crystal  space group  functional  remark  result
SrCuSbSe3  P21/m  r²SCAN+rVV10  -  hole mass (along b) 0.44 m_e; hole mass (at 17° from a) 37 m_e
CaLa8S12  Cc  DFT-r2SCAN  -  mean Bader charge (Ca) 1.53 e; mean Bader charge (La) 1.83 e; mean Bader charge (S) -1.34 e
RbInThCl6  P-31c  r²SCAN + SOC  -  valence spin splitting 0.00 meV; valence spin splitting coefficient α 0.00 eV Å; conduction spin splitting 0.00 meV; conduction spin splitting coefficient α 0.00 eV Å
MgAg14Sn  P4/mmm  DFT-r2SCAN  -  bulk modulus 96 GPa
RhPtIn2  P4/mmm  DFT-r2SCAN  -  electrons per atom (filled shells, In 5p) 2.0; band centre from the Fermi level (filled shells, In 5p) -4.50 eV
CaLaY2Bi4  P2/m  r²SCAN+rVV10  -  volume 33.1 Å³ per atom
RbMnPuS3  Cmcm  r²SCAN+rVV10  -  electron mass (along c) 0.53 m_e; electron mass (along a) 1.8 m_e; electron mass (along b) 20 m_e
Ti3V3Ga2  R32  DFT-r2SCAN  -  elastic constant (C11) 218 GPa; elastic constant (C12) 85.3 GPa; elastic constant (C13) 73.4 GPa; elastic constant (C33) 215 GPa; elastic constant (C44) 74.8 GPa; elastic constant (C14) 9.5 GPa
Sr3GaO  Pm-3m  r²SCAN+rVV10  metallic, and in good metals electrons carry most of the heat  bulk over shear modulus 1.48; longitudinal sound speed 4.44 km/s; transverse sound speed 2.65 km/s; mean sound speed 2.93 km/s; Debye temperature 292 K; minimum lattice thermal conductivity 0.61 W/(m K)
Sc5NiZn4  P4/mmm  DFT-r2SCAN  -  elastic constant (C11) 131 GPa; elastic constant (C12) 66.4 GPa; elastic constant (C13) 68.5 GPa; elastic constant (C33) 123 GPa; elastic constant (C44) 64.5 GPa; elastic constant (C66) 69.8 GPa
PbSn2I6  R-3m  r²SCAN+rVV10  -  electrons per atom (filled shells, Pb 6s) 2.0; band centre from the valence band top (filled shells, Pb 6s) -7.32 eV; electrons per atom (filled shells, Pb 6p) 1.6; electrons per atom (filled shells, Sn 5s) 2.0; band centre from the valence band top (filled shells, Sn 5s) -5.38 eV; electrons per atom (filled shells, Sn 5p) 1.7
Y2NiIn2Sn4  Cmmm  DFT-r2SCAN  -  states at Fermi level with spin-orbit coupling 0.43 per eV per atom
NiRhAuSn  F-43m  DFT-r2SCAN  elastically unstable  density 12.9 g/cm³
Sm3WO6(BO3)  P63  DFT-r2SCAN  -  mean Bader charge (Sm) 2.27 e; mean Bader charge (W) 3.11 e; mean Bader charge (B) 2.40 e; mean Bader charge (O) -1.37 e
Ca3GaAl  Cmcm  DFT-r2SCAN  -  permittivity at 633 nm (ε1) -9.0; permittivity at 633 nm (ε2) 12
N2SeS2O2  C2/c  r²SCAN+rVV10 shifted to the HSE06 gap  -  refractive index at long wavelengths 2.20; electronic permittivity 4.83; refractive index at 589 nm 2.58; birefringence at long wavelengths 1.081; birefringence at 589 nm 1.765; onset of direct absorption at 1 per μm 2.35 eV
GdFe4B  P6/mmm  DFT-r2SCAN  -  reflectance (450 nm) 52 %; reflectance (550 nm) 55 %; reflectance (633 nm) 57 %; reflectance (650 nm) 57 %
Na4MgU3N8  R-3m  DFT-r2SCAN  -  volume 14.1 Å³ per atom
Ba2Sr5Zn  Pbam  DFT-r2SCAN  -  nearest neighbours (Sr–Zn) 3.48 Å; nearest neighbours (Ba–Zn) 3.53 Å; nearest neighbours (Sr–Sr) 4.13 Å
TiNbNi  Fmmm  DFT-r2SCAN  -  bulk modulus 178 GPa
Mg2Zr3Pd3  P63/mcm  DFT-r2SCAN  -  resistivity times mean free path along worst axis 19.0 ×10⁻¹⁶ Ω m²
Ca4PtSn3  Pmm2  DFT-r2SCAN  -  unscreened plasma energy of free electrons 3.07 eV; least unscreened plasma energy over polarisations 1.49 eV; lowest plasmon 11.54 eV; sunlight absorbed by an opaque piece 55 %; daylight through a 10 nm film 32 %; width of hyperbolic range 0.21 eV
C21H28Cl6O3  P1  r²SCAN+rVV10  -  electrons per atom (filled shells, C 2p) 2.8; band centre from the valence band top (filled shells, C 2p) -5.11 eV; electrons per atom (filled shells, H 1s) 0.7; band centre from the valence band top (filled shells, H 1s) -5.40 eV; electrons per atom (filled shells, O 2p) 4.5; band centre from the valence band top (filled shells, O 2p) -4.93 eV
SrPt3  R-3m  DFT-r2SCAN  -  colour CIELAB (L*) 83; colour CIELAB (a*) -1; colour CIELAB (b*) 5; colour CIELAB (C*) 5